Computed values

* MnAlSiO₅ [#58]: r2SCAN+U and HSE06 highest polar longitudinal frequency 1060 cm-1
* BaCrF₅ [#19], 300 K: r2SCAN+U frequency below which heat is carried (50%) 46 cm-1, frequency below which heat is carried (90%) 174 cm-1